First-principles data

1. Mo1 O6 Sc2 [P42/mnm, tetragonal], neutral Mo monovacancy (V_Mo), 36-atom supercell: DFT-PBEsol (remark: doubtful: the moment doesn't fit the electron count, so bands are partly filled on this k-mesh) net spin moment of the cell 1.341 μB, largest spin moment on one atom 0.434 μB
2. IrGaGe2 [Cmcm], (010) surface, 12.8 Å film: DFT-PBEsol surface energy 1.0 J/m2
3. C1 Ge8 Sn1 [R3m, rhombohedral], (11-20) surface, 5.9 Å thick layer: SOGGA work function 4.3 eV
4. Lu2 S2 Te1 [Immm, orthorhombic], Cl substitutional on S (Cl_S), 1 of 10 replaced: DFT (LDA) (remark: doubtful: it includes the strain energy of another functional's geometry) substitution energy 0.5 eV